Computed values

HSE predicts that Heusler VNi2Al (remark: doubtful: it includes the strain energy of another functional's geometry) has a formation energy from the elements of -0.41 eV atom⁻¹.

RPA@r2SCAN gives TiAuIn2 (space group P4/mmm) a formation energy from the elements of -0.27 eV atom⁻¹.